DFT results

crystal; space group; theory; remark; result
Pd2Se; C2/c, #15; r2SCAN; -; "Pd 4d partial density of states at the Fermi level per eV per Pd atom 0.43; Se 4p partial density of states at the Fermi level per eV per Se atom 0.57"
MoHoO4Br; P-1, #2; HSE06; 4f levels left out; calculated minimum direct band gap 3.27 eV
Ta2Zn2O7; C2/c, #15; r2SCAN; -; "⟨V_Bader⟩(Zn) 10.0 Å³; ⟨V_Bader⟩(Ta) 10.6 Å³; ⟨V_Bader⟩(O) 15.3 Å³"
C11H12Cl3N2O2PS; P-1; r2SCAN; -; r2SCAN band gap before spin-orbit correction 3.44 eV